DFT results

Compound  Case  Theory  Remark  E<sub>TS</sub> − E<sub>IS</sub>, with the adsorbed state as initial state (IS) [eV]  E<sub>TS</sub> relative to the separated reactants [eV]  Reaction energy from the separated reactants to the adsorbed products [eV]
TiN(111), with a full layer of O in the places of the next N, and H on one O in three, carrying the product of O-H* + Ru(EtCp)2 → O-Ru(EtCp)* + EtCpH  reaction Ru(EtCp)* + H2 → RuH(EtCp)* + H* (with that H on an atom that held the fragment), slab cell with a surface area of 0.93 nm²  RPBE//r2SCAN+rVV10  not checked against measurements; the precursor's own reaction is doubtful; the reference surface relaxed to a lower form  0.63  0.63  0.52